According to DFT-LDA, Co4CuSc5 (space group P4/mmm, tetragonal) has a density of states N(E) averaged over approximately EF ± 0.2 eV of 0.543 states/eV per atom. According to GGA-PBEsol, BaBi (space group C2/m) has a density of states N(E) averaged over approximately EF ± 0.2 eV of 0.343 states/eV per atom, a mean carrier speed at the Fermi energy of 3.322 10⁵ m/s, a modulus of rigidity (Hill average) of 12.80 GPa, a modulus of elasticity (Hill average) of 33.36 GPa, a VRH Poisson's ratio of 0.303 and a longitudinal wave velocity of the polycrystalline aggregate of 2.520 km/s. According to GAM, Cu8NiPt (space group P4/m, tetragonal) (+1.6% (001) biaxial strain) (remark: doubtful) has a density of states N(E) averaged over approximately EF ± 0.2 eV of 0.429 states/eV per atom. According to SOGGA, InMnP (space group P4/nmm, tetragonal) (in the unit cell of MgMnP) has a density of states N(E) averaged over approximately EF ± 0.2 eV of 0.920 states/eV per atom, a spin polarization around the Fermi energy of -50.04 % and a maximum local spin moment of 0.566 μ_B. At the optB88-vdW level, Hf3N4Ti (space group I4/mmm, tetragonal) shows a density of states N(E) averaged over approximately EF ± 0.2 eV of 0.358 states/eV per atom. At the rMS-RPBEl level, As3SSc4 (space group Cmmm, orthorhombic) shows a density of states N(E) averaged over approximately EF ± 0.2 eV of 0.225 states/eV per atom. According to HSE, Cu2Na2Te4Zr (space group C2/m, monoclinic) has a density of states N(E) averaged over approximately EF ± 0.2 eV of 0.048 states/eV per atom. At the SG4 level, tetragonal N3Nb4 shows a density of states N(E) averaged over approximately EF ± 0.2 eV of 0.395 states/eV per atom.